## tetragonal MgNbPt2(110) slab in P4/mmm, tetragonal, 8.1 Å thin film
HSE06 results
workfunction: 4.47 eV

## NbPdCu4 in F-43m
WC results
electronic DOS in a window of about ±0.4 eV centered on the Fermi energy: 0.538 states/eV per atom

## monoclinic Hf2NbVN4(010) slab in Cm, monoclinic, 6.2 Å thin film
PBEsol results
workfunction: 3.57 eV

## rhombohedral LiLa2FeO6 in R-3, rhombohedral, Sc at the Fe position (Sc_Fe), 1 out of 4
PBEsol results
remark: not the ground state
energy of substitution: -1.31 eV

## Pb2Cd2S3Se in R-3m
r2SCAN results
lattice constant a: 4.062 Å
c-axis lattice parameter: 40.15 Å

## V6RhCu in Pm-3, neutral Rh vacancy, 32-atom cell
r2SCAN results
electronic DOS in a window of about ±0.4 eV centered on the Fermi energy: 1.122 states/eV per atom

## hexagonal HfNbN2 in P-6m2, hexagonal, C at the N position (C_N) (next to 3 Hf and 3 Nb), 1 out of 24
r2SCAN results
lattice constant a: 3.059 Å
c-axis lattice parameter: 16.50 Å
average nearest-neighbor distance at the 6-coordinate dopant site: 2.229 Å
relative variation of the volume per atom: 0.223 %

## orthorhombic ScIrGa(001) slab in Pnma, orthorhombic, 7.5 Å thin film
HSE06 results
theoretical VBM–CBM gap: 0.00 eV

## orthorhombic Y5AgZn2 in Fmmm, orthorhombic, Cd at the Zn position (Cd_Zn), 1 out of 8
r²SCAN+SOC results
energy of substitution: 0.22 eV

## orthorhombic CoCuAl2 in Cmme, orthorhombic
r2SCAN results
lattice constant a: 4.971 Å
b-axis length: 7.830 Å
c-axis lattice parameter: 4.991 Å
ρ: 6.033 g/cm^3
mean nearest-neighbour distance: 2.480 Å
average distance between Cu and its 8 nearest neighbours: 2.489 Å

## tetragonal HfTi2Zn3 in P4/mmm, tetragonal, neutral missing Zn atom (V_Zn) (next to 8 Ti and 6 Zn), 24-atom cell, μi = μi(pure element)
WC results
remark: doubtful: it includes the strain energy of another functional's geometry
formation energy: 2.15 eV

## rhombohedral CsLaTe2 in R-3m, rhombohedral
PBEsol results
directionally averaged hole effective mass (harmonic mean): 0.473 m_e
G_VRH: 14.36 GPa
Hill-averaged Young's modulus: 36.53 GPa
elastic stiffness c11: 45.80 GPa
elastic stiffness c12: 14.09 GPa